Simulation summary

According to r2SCAN+rVV10, diamond(111), with one H on each top C atom, after replacing 18.3 H per nm² by Cl (in-plane supercell area: 0.88 nm2) (remark: a rebuilt layer, which a real surface needn't reach; from a provisional projection) has a mean ICOHP per Cl–C bond, added Cl with 1 C neighbours of -7.21 eV and a ⟨ICOBI⟩(Cl–C), added Cl, CN_C = 1 of 0.91.